Simulation summary

AlTa<sub>2</sub>C (P6<sub>3</sub>/mmc, no. 194), Ru hopping between interstitial positions | DFT (r2SCAN) (remark: not checked against measurements) | activation energy for migration within the (001) plane: 0.44 eV | E<sub>m</sub> (3D), upper bound: 9.02 eV | transition-state solution energy of Ru, highest saddle, vs. elemental bulk Ru: 1.77 eV
TaSi<sub>2</sub> (P6<sub>2</sub>22, no. 180), vacancy-assisted Co migration, substituting for Ta, as a complex with a vacant Ta site | optB86b-vdW on r2SCAN geometries (remark: not checked against measurements; an upper bound; a lower path may be missing; activation energies built on it missed their lab check) | E<sub>m</sub> along [001]: 5.05 eV | E<sub>m</sub> (3D), upper bound: 5.32 eV | highest transition-state energy among the impurity hops, referenced to the ground-state impurity–vacancy complex: 2.84 eV
V_Zr on the Si/Zr-terminated (111) surface of CrB-type ZrSi, unreconstructed surface, lowest-energy termination | RPBE (remark: the same calculation in r2SCAN missed its lab check on pure metals' adatoms; the path runs obliquely to this direction) | E<sub>m</sub> (∥ [1-10]): 2.51 eV | E<sub>a</sub> of diffusion ∥ [1-10], formation energy included, stoichiometric crystal at 300 °C: 3.64 eV | diffusion barrier E<sub>m</sub> perpendicular to [1-10]: 2.51 eV | activation energy for diffusion perpendicular to [1-10] (formation + migration), stoichiometric crystal at 300 °C: 3.64 eV
LiAl (Fd-3m), interstitial Al | DFT (PBEsol) (remark: the same calculation in r2SCAN missed its lab check on diffusion in compounds; its lowest form is Al on Li's site plus Li interstitial) | barrier height for migration: 0.21 eV | E<sub>sp</sub> − E<sub>unrec</sub>, saddle point minus unreconstructed defect: 0.08 eV
TaC (Fm-3m, no. 225), vacancy-assisted Au migration, substituting for C, as a complex with a vacant C site | RPBE on r2SCAN geometries (remark: not checked against measurements; activation energies built on it missed their lab check) | migration barrier in all three dimensions: 3.30 eV | highest transition-state energy among the impurity hops, referenced to the ground-state impurity–vacancy complex: 3.14 eV
diffusion of the Ni self-interstitial along the metastable form of the coincidence interface of NiAl(110) with N-terminated wurtzite AlN(000-1), 8:11 coincidence cell, rotation angle 12.4°, AlN strained by 3.7% and -2.7% | RPBE (remark: the same calculation in r2SCAN missed its lab check; an idealized interface; the defect's lowest form includes an antisite, and might come apart; the clean interface may be only metastable) | activation energy for migration along [1-10]: 0.73 eV
MnP-type NiSi, F hopping between interstitial positions, path: the lowest for long-range travel along one line | DFT (PBEsol) (remark: not checked against measurements) | barrier height for migration: 0.46 eV
HfSiO<sub>4</sub> (I4<sub>1</sub>/amd, no. 141), Cu hopping between interstitial positions, path: the lowest for long-range travel along one line, charge +2 | hybrid DFT (HSE06) (remark: not checked against measurements) | barrier height for migration: 0.32 eV | migration volume (positive if pressure raises the barrier): 0.9 Å^3
HfN (Fm-3m), Al migration by the interstitial mechanism | optB86b-vdW on r2SCAN geometries (remark: not checked against measurements) | migration barrier in all three dimensions: 2.07 eV | transition-state solution energy of Al, highest saddle, vs. elemental bulk Al: 11.16 eV | relative energy of the true interstitial configuration, referenced to the most stable configuration with the atom on a host site: 0.25 eV | migration barrier for purely interstitial diffusion, without occupying a host lattice site: 1.83 eV
Zr (P6<sub>3</sub>/mmc, no. 194), vacancy-assisted Ti migration, substituting for Zr, as a complex with a vacant Zr site | DFT (r2SCAN) (remark: not checked against measurements) | activation energy for migration within the (001) plane: 0.82 eV | E<sub>m</sub> (3D), upper bound: 0.87 eV | highest transition-state energy among the impurity hops, referenced to the ground-state impurity–vacancy complex: 0.82 eV | E<sub>b</sub>(solute–vacancy), with E<sub>b</sub> > 0 for attraction: 0.02 eV
GaN, V<sub>Ga</sub>-mediated Fe<sub>Ga</sub> diffusion, path: the lowest for long-range travel within one plane, charge -3 | hybrid DFT (HSE06) (remark: not checked against measurements) | barrier height for migration: 2.17 eV
diffusion of the interstitial H along the Σ13 (510)[001] symmetric tilt grain boundary in diamond-cubic Si, q = 0 e | DFT (r2SCAN) (remark: not checked against measurements) | activation energy for migration along [001]: 0.70 eV | activation energy for migration along [1-50]: 0.65 eV | migration barrier along the easiest direction, referenced to bulk: 0.26 eV | migration barrier in the easiest direction minus the bulk's, plus the segregation energy: -0.48 eV